Computed values

SrIn6Sn2 (P4/mmm) by r²SCAN → interband imaginary permittivity ε″ at 0.5 eV 113, interband imaginary permittivity ε″ at 0.75 eV 101, interband imaginary permittivity ε″ at 1 eV 77, interband imaginary permittivity ε″ at 1.25 eV 60, interband imaginary permittivity ε″ at 1.5 eV 46, interband imaginary permittivity ε″ at 2 eV 23
Ca₂CuAu₃Sn₄ (#115) by r²SCAN → interband imaginary permittivity ε″ at 0.5 eV 63, interband imaginary permittivity ε″ at 0.75 eV 28, interband imaginary permittivity ε″ at 1 eV 16, interband imaginary permittivity ε″ at 1.25 eV 26, interband imaginary permittivity ε″ at 1.5 eV 12, interband imaginary permittivity ε″ at 2 eV 10
Ba₂Pt₆ZnSn (#12) by r²SCAN → interband imaginary permittivity ε″ at 0.5 eV 44, interband imaginary permittivity ε″ at 0.75 eV 31, interband imaginary permittivity ε″ at 1 eV 19, interband imaginary permittivity ε″ at 1.25 eV 19, interband imaginary permittivity ε″ at 1.5 eV 20, interband imaginary permittivity ε″ at 2 eV 21
PtCuAu₂ (#99) by r²SCAN → interband imaginary permittivity ε″ at 0.5 eV 36, interband imaginary permittivity ε″ at 0.75 eV 34, interband imaginary permittivity ε″ at 1 eV 27, interband imaginary permittivity ε″ at 1.25 eV 28, interband imaginary permittivity ε″ at 1.5 eV 21, interband imaginary permittivity ε″ at 2 eV 15
MgHfAgIn (#99) by r²SCAN → interband imaginary permittivity ε″ at 0.5 eV 41, interband imaginary permittivity ε″ at 0.75 eV 34, interband imaginary permittivity ε″ at 1 eV 37, interband imaginary permittivity ε″ at 1.25 eV 30, interband imaginary permittivity ε″ at 1.5 eV 28, interband imaginary permittivity ε″ at 2 eV 25
Ca₃MgIn (#63) by r²SCAN → interband imaginary permittivity ε″ at 3 eV 7.4, interband imaginary permittivity ε″ at 5 eV 2.2
La4Pd3Bi8 (P-4m2) by r2SCAN+rVV10 → interband imaginary permittivity ε″ at 0.5 eV 89, interband imaginary permittivity ε″ at 0.75 eV 44, interband imaginary permittivity ε″ at 1 eV 29, interband imaginary permittivity ε″ at 1.25 eV 16, interband imaginary permittivity ε″ at 1.5 eV 10, interband imaginary permittivity ε″ at 2 eV 10
La₂NiSe (#63) by r2SCAN+rVV10 → interband imaginary permittivity ε″ at 0.5 eV 78, interband imaginary permittivity ε″ at 0.75 eV 40, interband imaginary permittivity ε″ at 1 eV 31, interband imaginary permittivity ε″ at 1.25 eV 20, interband imaginary permittivity ε″ at 1.5 eV 12, interband imaginary permittivity ε″ at 2 eV 11